Simulation summary

Q: What does r2SCAN give for 4H-SiC (space group P6₃mc) in which Te replaces 2.08% of the C atoms (1.0×10²¹ cm⁻³) (periodic array of neutral dopants, site beside 4 Si (hexagonal), at the undoped r2SCAN lattice, site symmetry m, no spin-orbit coupling) (remark: not checked against measurements; another form is close in energy, and other methods may prefer it; one dopant per cell can't show mixed charge states)?
A: The host-band free-carrier count per dopant is 0.00.

Task: estimate the LAK on r2SCAN geometries result for SiGe (F-43m) with C replacing 1.56% of the Si atoms (3.7×10²⁰ cm⁻³) (ordered alloy phase, periodic dopants in the neutral charge state, undoped r2SCAN lattice vectors, spin-orbit effects omitted) (remark: not checked against measurements).
Answer: host-band free-carrier count per dopant 0.00